| Formula | Space group | System | Functional | Remark | Result |
|---|---|---|---|---|---|
| cubic Pb₃Zn | Fm-3m | - | r2SCAN meta-GGA | - | density of states within about 0.2 eV of the Fermi level 0.442 states/eV per atom; mean Fermi velocity 11.33 10⁵ m/s |
| trigonal Pt₂SSe₂Te | P3m1 | - | DFT-LDA | - | density of states within about 0.2 eV of the Fermi level 0.508 states/eV per atom |
| orthorhombic MoCTe | Cmc2₁ | - | GGA-PBE | - | density of states within about 0.2 eV of the Fermi level 0.526 states/eV per atom |
| Ni6GaSi | P4/mmm | -1% uniaxial strain along [110] | WC | - | density of states within about 0.2 eV of the Fermi level 0.920 states/eV per atom |
| La2FeAlO6 | Pmmm | - | vdW-DF-C09 | - | density of states within about 0.2 eV of the Fermi level 0.268 states/eV per atom; spin polarisation near the Fermi level -56.02 % |
| 211 MAX phase AlZr₂C | - | -3% biaxial (0001) strain at constant perpendicular cell length | GGA-PBEsol | - | density of states within about 0.2 eV of the Fermi level 0.408 states/eV per atom; energy relative to the unstrained cell 34.86 meV/atom; mean in-plane stress, positive in tension -11.45 GPa |
| Hg3S2Se | P-3m1 | - | WC | doubtful | density of states within about 0.2 eV of the Fermi level 0.443 states/eV per atom |
| trigonal Co₂OTe | P3m1 | - | GGA-PBE | - | density of states within about 0.2 eV of the Fermi level 0.656 states/eV per atom; mean Fermi velocity 1.968 10⁵ m/s; spin polarisation near the Fermi level -28.35 %; largest spin moment on one atom 1.953 μB |
| trigonal PtSnSe₄ | P-3m1 | ε = +1.5% along [11-20], all other strain components zero | PBE+D3(BJ) | - | density of states within about 0.2 eV of the Fermi level 0.173 states/eV per atom; energy relative to the unstrained cell 2.079 meV/atom; uniaxial stress, positive in tension 1.961 GPa |
| cubic TiHf₃N₄ | Pm-3m | - | r2SCAN meta-GGA | - | density of states within about 0.2 eV of the Fermi level 0.363 states/eV per atom; shear modulus (Hill average) 179.8 GPa; Young's modulus (Hill average) 446.7 GPa; elastic constant C11 633.1 GPa; elastic constant C12 116.7 GPa; elastic constant C44 140.6 GPa |
| FeB-type TiSi | Pnma | under uniaxial strain of -1.6% in the [010] direction | r2SCAN meta-GGA | - | density of states within about 0.2 eV of the Fermi level 0.286 states/eV per atom; energy relative to the unstrained cell 2.860 meV/atom; uniaxial stress, positive in tension -3.648 GPa |
| Ru2Ir | C2/c | - | TPSS | - | density of states within about 0.2 eV of the Fermi level 0.767 states/eV per atom |